{"formula": "SrThHf2O7", "sg": "Imma", "case": "temperature: 300", "xc": "Boltzmann equation in PET-MAD, on a structure that the potential relaxed and DFT didn't", "wave-like tunneling fraction of κL at 300 K from the Boltzmann transport equation with a machine learning potential [%]": 18.72, "relative contribution of four-phonon processes to the scattering of heat-carrying modes at 300 K, from the Boltzmann transport equation with a machine-learned potential [%]": 5.9, "Λ at κ_cum/κL = 0.5 (MLP-based phonon BTE, 300 K) [nm]": 16.3, "κL along a at 300 K (MLIP, BTE) [W/(m K)]": 2.87, "phononic thermal conductivity κph parallel to the crystallographic b axis at 300 K from the BTE with a machine learning potential (MLP) [W/(m K)]": 3.36, "c-axis κ_lat at 300 K from Boltzmann transport with a machine-learned force field [W/(m K)]": 2.77}
{"formula": "2H-CuInO2", "sg": "P63/mmc", "case": "temperature: 300, grain: 50", "xc": "Boltzmann equation in PET-MAD, on a structure that the potential relaxed and DFT didn't", "wave-like tunneling fraction of κL at 300 K from the Boltzmann transport equation with a machine learning potential [%]": 0.91, "relative contribution of four-phonon processes to the scattering of heat-carrying modes at 300 K, from the Boltzmann transport equation with a machine-learned potential [%]": 8.3, "Λ at κ_cum/κL = 0.5 (MLP-based phonon BTE, 300 K) [nm]": 88.6, "κL along a at 300 K (MLIP, BTE) [W/(m K)]": 15.39, "phononic thermal conductivity κph parallel to the crystallographic b axis at 300 K from the BTE with a machine learning potential (MLP) [W/(m K)]": 15.39, "c-axis κ_lat at 300 K from Boltzmann transport with a machine-learned force field [W/(m K)]": 26.38}
{"formula": "cubic Be3ZnTe4", "sg": "P-43m", "case": "temperature: 300", "xc": "Boltzmann equation in PET-MAD, on a structure that the potential relaxed and DFT didn't", "wave-like tunneling fraction of κL at 300 K from the Boltzmann transport equation with a machine learning potential [%]": 0.79, "relative contribution of four-phonon processes to the scattering of heat-carrying modes at 300 K, from the Boltzmann transport equation with a machine-learned potential [%]": 8.5, "Λ at κ_cum/κL = 0.5 (MLP-based phonon BTE, 300 K) [nm]": 200.9, "κL along a at 300 K (MLIP, BTE) [W/(m K)]": 26.44, "phononic thermal conductivity κph parallel to the crystallographic b axis at 300 K from the BTE with a machine learning potential (MLP) [W/(m K)]": 26.44, "c-axis κ_lat at 300 K from Boltzmann transport with a machine-learned force field [W/(m K)]": 26.44}
{"formula": "monoclinic Al4Co2O9", "sg": "C2/m", "case": "temperature: 300", "xc": "Boltzmann equation in PET-MAD, on a structure that the potential relaxed and DFT didn't", "wave-like tunneling fraction of κL at 300 K from the Boltzmann transport equation with a machine learning potential [%]": 1.90, "relative contribution of four-phonon processes to the scattering of heat-carrying modes at 300 K, from the Boltzmann transport equation with a machine-learned potential [%]": 2.6, "Λ at κ_cum/κL = 0.5 (MLP-based phonon BTE, 300 K) [nm]": 122.2, "κL along a at 300 K (MLIP, BTE) [W/(m K)]": 34.83, "phononic thermal conductivity κph parallel to the crystallographic b axis at 300 K from the BTE with a machine learning potential (MLP) [W/(m K)]": 51.37, "c-axis κ_lat at 300 K from Boltzmann transport with a machine-learned force field [W/(m K)]": 38.99}
{"formula": "rhombohedral W6BaBr3Cl11", "sg": "R3", "case": "temperature: 300", "xc": "Boltzmann equation in PET-MAD, on a structure that the potential relaxed and DFT didn't", "wave-like tunneling fraction of κL at 300 K from the Boltzmann transport equation with a machine learning potential [%]": 31.75, "relative contribution of four-phonon processes to the scattering of heat-carrying modes at 300 K, from the Boltzmann transport equation with a machine-learned potential [%]": 12.9, "Λ at κ_cum/κL = 0.5 (MLP-based phonon BTE, 300 K) [nm]": 12.8, "κL along a at 300 K (MLIP, BTE) [W/(m K)]": 0.38, "phononic thermal conductivity κph parallel to the crystallographic b axis at 300 K from the BTE with a machine learning potential (MLP) [W/(m K)]": 0.38, "c-axis κ_lat at 300 K from Boltzmann transport with a machine-learned force field [W/(m K)]": 0.28}
{"formula": "orthorhombic magnesium ditelluride", "sg": "Pbca", "case": "temperature: 300", "xc": "Boltzmann equation in PET-MAD, on a structure that the potential relaxed and DFT didn't", "wave-like tunneling fraction of κL at 300 K from the Boltzmann transport equation with a machine learning potential [%]": 4.00, "relative contribution of four-phonon processes to the scattering of heat-carrying modes at 300 K, from the Boltzmann transport equation with a machine-learned potential [%]": 14.0, "Λ at κ_cum/κL = 0.5 (MLP-based phonon BTE, 300 K) [nm]": 30.8, "κL along a at 300 K (MLIP, BTE) [W/(m K)]": 3.11, "phononic thermal conductivity κph parallel to the crystallographic b axis at 300 K from the BTE with a machine learning potential (MLP) [W/(m K)]": 3.00, "c-axis κ_lat at 300 K from Boltzmann transport with a machine-learned force field [W/(m K)]": 2.74}
{"formula": "CuScGa2O2N2", "sg": "P-3m1", "case": "temperature: 300", "xc": "Boltzmann equation in PET-MAD, on a structure that the potential relaxed and DFT didn't", "wave-like tunneling fraction of κL at 300 K from the Boltzmann transport equation with a machine learning potential [%]": 0.74, "relative contribution of four-phonon processes to the scattering of heat-carrying modes at 300 K, from the Boltzmann transport equation with a machine-learned potential [%]": 4.2, "Λ at κ_cum/κL = 0.5 (MLP-based phonon BTE, 300 K) [nm]": 166.3, "κL along a at 300 K (MLIP, BTE) [W/(m K)]": 42.16, "phononic thermal conductivity κph parallel to the crystallographic b axis at 300 K from the BTE with a machine learning potential (MLP) [W/(m K)]": 42.16, "c-axis κ_lat at 300 K from Boltzmann transport with a machine-learned force field [W/(m K)]": 28.18}
{"formula": "monoclinic Al3AsSe3", "sg": "Cm", "case": "temperature: 300", "xc": "Boltzmann equation in PET-MAD, on a structure that the potential relaxed and DFT didn't", "wave-like tunneling fraction of κL at 300 K from the Boltzmann transport equation with a machine learning potential [%]": 0.50, "relative contribution of four-phonon processes to the scattering of heat-carrying modes at 300 K, from the Boltzmann transport equation with a machine-learned potential [%]": 8.7, "Λ at κ_cum/κL = 0.5 (MLP-based phonon BTE, 300 K) [nm]": 79.3, "κL along a at 300 K (MLIP, BTE) [W/(m K)]": 10.33, "phononic thermal conductivity κph parallel to the crystallographic b axis at 300 K from the BTE with a machine learning potential (MLP) [W/(m K)]": 17.42, "c-axis κ_lat at 300 K from Boltzmann transport with a machine-learned force field [W/(m K)]": 8.88}
{"formula": "rhombohedral dimolybdenum trioxide", "sg": "R-3c", "case": "temperature: 300", "xc": "Boltzmann equation in PET-OMat, on a structure that the potential relaxed and DFT didn't", "wave-like tunneling fraction of κL at 300 K from the Boltzmann transport equation with a machine learning potential [%]": 0.67, "relative contribution of four-phonon processes to the scattering of heat-carrying modes at 300 K, from the Boltzmann transport equation with a machine-learned potential [%]": 2.2, "Λ at κ_cum/κL = 0.5 (MLP-based phonon BTE, 300 K) [nm]": 177.9, "κL along a at 300 K (MLIP, BTE) [W/(m K)]": 34.00, "phononic thermal conductivity κph parallel to the crystallographic b axis at 300 K from the BTE with a machine learning potential (MLP) [W/(m K)]": 34.00, "c-axis κ_lat at 300 K from Boltzmann transport with a machine-learned force field [W/(m K)]": 34.41}
{"formula": "tetragonal V3Mg4TlO12", "sg": "I-42d", "case": "temperature: 300", "xc": "Boltzmann equation in PET-MAD, on a structure that the potential relaxed and DFT didn't", "wave-like tunneling fraction of κL at 300 K from the Boltzmann transport equation with a machine learning potential [%]": 37.09, "relative contribution of four-phonon processes to the scattering of heat-carrying modes at 300 K, from the Boltzmann transport equation with a machine-learned potential [%]": 3.9, "Λ at κ_cum/κL = 0.5 (MLP-based phonon BTE, 300 K) [nm]": 26.6, "κL along a at 300 K (MLIP, BTE) [W/(m K)]": 2.11, "phononic thermal conductivity κph parallel to the crystallographic b axis at 300 K from the BTE with a machine learning potential (MLP) [W/(m K)]": 2.11, "c-axis κ_lat at 300 K from Boltzmann transport with a machine-learned force field [W/(m K)]": 1.57}
{"formula": "tetragonal beryllium orthosilicate", "sg": "I-42d", "case": "temperature: 300", "xc": "Boltzmann equation in PET-MAD, on a structure that the potential relaxed and DFT didn't", "wave-like tunneling fraction of κL at 300 K from the Boltzmann transport equation with a machine learning potential [%]": 0.87, "relative contribution of four-phonon processes to the scattering of heat-carrying modes at 300 K, from the Boltzmann transport equation with a machine-learned potential [%]": 2.1, "Λ at κ_cum/κL = 0.5 (MLP-based phonon BTE, 300 K) [nm]": 130.1, "κL along a at 300 K (MLIP, BTE) [W/(m K)]": 89.83, "phononic thermal conductivity κph parallel to the crystallographic b axis at 300 K from the BTE with a machine learning potential (MLP) [W/(m K)]": 89.83, "c-axis κ_lat at 300 K from Boltzmann transport with a machine-learned force field [W/(m K)]": 87.06}
{"formula": "trigonal Si5C2N4", "sg": "P31m", "case": "temperature: 300, grain: 20", "xc": "Boltzmann equation in PET-MAD, on a structure that the potential relaxed and DFT didn't", "wave-like tunneling fraction of κL at 300 K from the Boltzmann transport equation with a machine learning potential [%]": 0.16, "relative contribution of four-phonon processes to the scattering of heat-carrying modes at 300 K, from the Boltzmann transport equation with a machine-learned potential [%]": 1.6, "Λ at κ_cum/κL = 0.5 (MLP-based phonon BTE, 300 K) [nm]": 620.2, "κL along a at 300 K (MLIP, BTE) [W/(m K)]": 176.39, "phononic thermal conductivity κph parallel to the crystallographic b axis at 300 K from the BTE with a machine learning potential (MLP) [W/(m K)]": 176.39, "c-axis κ_lat at 300 K from Boltzmann transport with a machine-learned force field [W/(m K)]": 195.52}
{"formula": "tetragonal AlTlSb2", "sg": "I-42d", "case": "temperature: 300", "xc": "Boltzmann equation in PET-MAD, on a structure that the potential relaxed and DFT didn't", "wave-like tunneling fraction of κL at 300 K from the Boltzmann transport equation with a machine learning potential [%]": 2.00, "relative contribution of four-phonon processes to the scattering of heat-carrying modes at 300 K, from the Boltzmann transport equation with a machine-learned potential [%]": 19.0, "Λ at κ_cum/κL = 0.5 (MLP-based phonon BTE, 300 K) [nm]": 190.8, "κL along a at 300 K (MLIP, BTE) [W/(m K)]": 4.54, "phononic thermal conductivity κph parallel to the crystallographic b axis at 300 K from the BTE with a machine learning potential (MLP) [W/(m K)]": 4.54, "c-axis κ_lat at 300 K from Boltzmann transport with a machine-learned force field [W/(m K)]": 3.88}
{"formula": "monoclinic NbAc5Co3O13", "sg": "P21", "case": "temperature: 300", "xc": "Boltzmann equation in PET-OMat, on a structure that the potential relaxed and DFT didn't", "wave-like tunneling fraction of κL at 300 K from the Boltzmann transport equation with a machine learning potential [%]": 62.42, "relative contribution of four-phonon processes to the scattering of heat-carrying modes at 300 K, from the Boltzmann transport equation with a machine-learned potential [%]": 9.5, "Λ at κ_cum/κL = 0.5 (MLP-based phonon BTE, 300 K) [nm]": 4.2, "κL along a at 300 K (MLIP, BTE) [W/(m K)]": 1.11, "phononic thermal conductivity κph parallel to the crystallographic b axis at 300 K from the BTE with a machine learning potential (MLP) [W/(m K)]": 1.05, "c-axis κ_lat at 300 K from Boltzmann transport with a machine-learned force field [W/(m K)]": 0.95}
{"formula": "orthorhombic CaLiN", "sg": "Pna21", "case": "temperature: 300", "xc": "Boltzmann equation in PET-MAD, on a structure that the potential relaxed and DFT didn't", "wave-like tunneling fraction of κL at 300 K from the Boltzmann transport equation with a machine learning potential [%]": 26.87, "relative contribution of four-phonon processes to the scattering of heat-carrying modes at 300 K, from the Boltzmann transport equation with a machine-learned potential [%]": 7.6, "Λ at κ_cum/κL = 0.5 (MLP-based phonon BTE, 300 K) [nm]": 10.4, "κL along a at 300 K (MLIP, BTE) [W/(m K)]": 1.84, "phononic thermal conductivity κph parallel to the crystallographic b axis at 300 K from the BTE with a machine learning potential (MLP) [W/(m K)]": 2.26, "c-axis κ_lat at 300 K from Boltzmann transport with a machine-learned force field [W/(m K)]": 2.73}
{"formula": "CaV2O5", "sg": "Pmmn", "case": "temperature: 300", "xc": "Boltzmann equation in PET-OMat, on a structure that the potential relaxed and DFT didn't", "wave-like tunneling fraction of κL at 300 K from the Boltzmann transport equation with a machine learning potential [%]": 7.61, "relative contribution of four-phonon processes to the scattering of heat-carrying modes at 300 K, from the Boltzmann transport equation with a machine-learned potential [%]": 9.8, "Λ at κ_cum/κL = 0.5 (MLP-based phonon BTE, 300 K) [nm]": 7.0, "κL along a at 300 K (MLIP, BTE) [W/(m K)]": 4.10, "phononic thermal conductivity κph parallel to the crystallographic b axis at 300 K from the BTE with a machine learning potential (MLP) [W/(m K)]": 4.99, "c-axis κ_lat at 300 K from Boltzmann transport with a machine-learned force field [W/(m K)]": 2.68}